First-principles data

At the DFT-PBE level, HfTiO4 (space group C2/m) shows a unit-cell parameter a of 10.94 angstrom, a unit-cell parameter b of 3.945 angstrom, a unit cell dimension c of 7.733 angstrom, a crystallographic density D_x of 6.172 g cm⁻³, a nearest-neighbor distance averaged over all atoms of 1.959 angstrom and a β (conventional cell) of 110.5 °. Experimentally, HfTiO4 (Pbcn) has a density of 7.21 g/cm³.